Computed values

Task: estimate the r²SCAN+D3(BJ) result for a (0001)-oriented Li2ZnSi surface (space group P63/mmc) (4.1 Å film) (remark: doubtful: it includes the strain energy of another functional's geometry).
Answer: surface energy 0.59 J/m²

Task: estimate the WC result for a (10-10)-oriented Ca3PdGa3Ge2 surface (space group P-62m) (6.0 Å film) (remark: doubtful: it includes the strain energy of another functional's geometry).
Answer: surface energy 1.09 J/m²

Task: estimate the PBEsol result for a (100)-oriented Ta2Mo surface (space group P4/nmm) (8.0 Å film).
Answer: surface energy 3.23 J/m²

Q: What does LDA give for a (010)-oriented PbSnSTe surface (space group Cm) (10.7 Å film) (remark: doubtful: it includes the strain energy of another functional's geometry)?
A: The surface energy is 0.51 J/m².

Q: What does r2SCAN give for a (110)-oriented BaSn2Te3 surface (space group Pmc21) (12.3 Å film)?
A: The surface energy is 0.34 J/m².

Task: estimate the PBEsol result for a (001)-oriented Rh5NiIn6 surface (space group P2/m) (20.5 Å film).
Answer: surface energy 1.23 J/m²

Task: estimate the optB88-vdW result for a (110)-oriented RhAuGa3 surface (space group C2/m) (4.4 Å film) (remark: doubtful: it includes the strain energy of another functional's geometry).
Answer: surface energy 0.81 J/m²

Task: estimate the PBEsol result for a (111)-oriented Sc6Ga2N surface (space group Fm-3m) (5.0 Å film).
Answer: surface energy 1.44 J/m²

Q: What does r2SCAN give for a (001)-oriented Hf2CrN3 surface (space group Immm) (13.8 Å film)?
A: The surface energy is 2.75 J/m².

Q: What does GAM give for the (100) surface of WP2 (space group Cmc21) (7.9 Å film) (remark: doubtful: it includes the strain energy of another functional's geometry)?
A: The surface energy is 2.32 J/m².

Q: What does N12 give for a (11-20)-oriented HgZn3Se4 surface (space group P3m1) (8.1 Å film) (remark: doubtful: it includes the strain energy of another functional's geometry)?
A: The surface energy is 0.14 J/m².

Task: estimate the HSE06 result for a (10-10)-oriented La2Fe3 surface (space group P-3m1) (3.5 Å film) (remark: doubtful: it includes the strain energy of another functional's geometry).
Answer: surface energy 1.06 J/m²

Task: estimate the r²SCAN+SOC result for a (101)-oriented Ru4RhAl5 surface (space group P4/mmm) (8.7 Å film) (remark: doubtful: it includes the strain energy of another functional's geometry).
Answer: surface energy 2.73 J/m²

Q: What does r2SCAN give for a (110)-oriented RuPt3 surface (space group P4/mmm) (9.7 Å film)?
A: The surface energy is 2.38 J/m².

Task: estimate the HSE06 result for a (110)-oriented Ta2MoPd surface (space group P4/mmm) (6.9 Å film) (remark: doubtful: it includes the strain energy of another functional's geometry).
Answer: surface energy 2.43 J/m²

Q: What does PET-OMat-S (machine-learned potential) give for a (11-20)-oriented Mg2Pd3Sn2 surface (space group R3m) (6.7 Å film)?
A: The surface energy is 0.84 J/m².